crystal & symmetry & system & theory & remark & ¹⁰⁷Ag HFC tensor eigenvalue with the smallest absolute value [MHz] & ¹⁰⁷Ag A-tensor principal component (second largest in magnitude) [MHz] & largest-magnitude principal value of the ¹⁰⁷Ag hyperfine tensor [MHz] & core-polarization part of the isotropic ¹⁰⁷Ag hyperfine coupling [MHz] \\
\hline
ZnO (zinc oxide) & - & Ag$_{\mathrm{Zn}}$–H$_{\mathrm{i}}$ pair, charge +1, spin 1/2, about Cs symmetry, nucleus: Ag with 3 O at 2.02 to 2.17 Å and 1 H at 2.05 Å, part of the defect and with the most spin & HSE06 & transition-metal guests' couplings missed their lab check; sensitive to the k-mesh; the orbital term is left out, and may be large & -0.46 & -21.7 & 65.1 & 14.3 \\
monoclinic HfO2 & P21/c & Ag on Hf's site, charge -2, spin 1/2, about C1 symmetry, nucleus: Ag with 4 O at 2.06 to 2.23 Å, part of the defect and with the most spin & HSE06 & transition-metal guests' couplings missed their lab check; the orbital term is left out, and may be large & 72.2 & 96.8 & 192 & 21.6 \\